First-principles data

crystal; space group; method; result; lab value
CuAuI2; P-4m2; r2SCAN; V/N 30.4 Å^3/atom; -
RuSi; Cmcm; optB88-vdW; formation enthalpy -0.02 eV/atom; RuSi (phase not stated): formation enthalpy -0.43581 eV/atom
BGaAlP3; P3m1; SCAN+rVV10; formation enthalpy -0.32 eV/atom; -
CuNO3; R-3c; DD-RSH-CAM; calculated minimum direct band gap 3.561 eV; -